Computed values

C13H16O2 (space group No. 4) by r2SCAN+rVV10 -> minimum C–H interatomic distance 1.09 Å, minimum C–O interatomic distance 1.23 Å, NN C–C separation 1.34 Å
Be2(BO3)F (space group No. 167) by DFT-HSE06 -> calculated band gap 8.2 eV
bismuth tantalate (space group No. 88) by DFT-r2SCAN -> m*_DOS (electrons) 7.3 m0, N_c at room temperature 5e+20 per cm³, energy of the next conduction band above the lowest one 0.00 eV, hole eff. mass 1.6 m0, hole DOS mass m_dh 4.7 m0, effective density of states in the valence band at room temperature 2.5e+20 per cm³
HfTaIr6 (space group No. 123) by DFT-r2SCAN -> modulus of rigidity 201 GPa, tensile modulus 499 GPa, Poisson's ratio 0.24, ρ 20.9 g cm⁻³, bulk modulus under hydrostatic loading 325 GPa, universal anisotropy index A^U 0.39